First-principles data

| Compound | Space group | Method | Remark | Result |
|---|---|---|---|---|
| potassium copper phosphide KCuP | P-6m2, No. 187 | GGA-PBEsol | - | resistivity at 300 K 31.4 μΩ cm |
| Cs2Ti6O13 | C2/m | HSE | without LO-TO splitting | highest zone-center phonon 909 cm-1 |